Formula  Symmetry  System  Functional  Lowest zone-centre optic mode frequency (negative when imaginary) [cm-1]
CuAu-ordered copper indium sulfide  -  -  LDA  67.81
Cd$_{3}$SnSe$_{4}$ (cadmium tin selenide)  I$\bar{4}$2m, #121  -  MACE-MPA-0 (machine-learned potential)  27.12
MgHg$_{4}$Se$_{2}$Te$_{3}$  R3m, #160  cell parameters taken from CdHg$_{4}$Se$_{2}$Te$_{3}$  MACE-MPA-0 (machine-learned potential)  17.54
In2PdNi  P4/mmm  -  AM05  47.76